ωB97X-D3(BJ) run on gas-phase RuF5···AlCl3 adduct formed prior to ligand exchange to RuClF4 and AlCl2F, multiplicity = 4 (remark: spin-contaminated) finished: Ru-F distance (bond that the reaction breaks) = 2.19 Å, Ru-F Mayer bond order (bond that the reaction breaks) = 0.32, Al-Cl distance (bond that the reaction breaks) = 2.21 Å, Al-Cl Mayer bond order (bond that the reaction breaks) = 0.81, Ru-Cl distance (bond that the reaction forms) = 4.33 Å, Ru-Cl Mayer bond order (bond that the reaction forms) = 0.00
ωB97X-D3(BJ) run on gaseous BF2I⁺, doublet, cation of: difluoroiodoborane finished: harmonic wavenumber (mode 1 of 6 in ascending order) = 196 cm-1, harmonic wavenumber (mode 2 of 6 in ascending order) = 260 cm-1, harmonic wavenumber (mode 3 of 6 in ascending order) = 501 cm-1, harmonic wavenumber (mode 4 of 6 in ascending order) = 553 cm-1, harmonic wavenumber (mode 5 of 6 in ascending order) = 1157 cm-1, harmonic wavenumber (mode 6 of 6 in ascending order) = 1638 cm-1
DFT-PBEsol run on fcc Ir in Fm-3m, Ru migration by the vacancy mechanism, path: the lowest for long-range travel, on Ir's site, paired with a vacancy of Ir (remark: a rival form or path lies close; this method missed its lab check) finished: lowest principal value of the saddle's elastic dipole less the ground state's orientation average (positive if it expands the crystal) = 0.6 eV, middle principal value of the saddle's elastic dipole less the ground state's orientation average (positive if it expands the crystal) = 4.8 eV, highest principal value of the saddle's elastic dipole less the ground state's orientation average (positive if it expands the crystal) = 18.7 eV
ωB97X-D3(BJ) run on gaseous GeOF2⁻, doublet, anion of: difluorooxogermanium finished: Ge-O distance = 1.684 Å, Ge-F distance (center to ligand) = 1.805 Å, F-Ge-F angle = 96 degrees, F-Ge-O angle = 114 degrees